Calculated properties

With PBE, we obtain for Ta3CN2 (space group P-3m1, trigonal) a density of states within about 0.4 eV of the Fermi level of 0.376 states/eV per atom. With PBE, we obtain for a sheet of GaSb (remark: doubtful) a work function of 4.98 eV.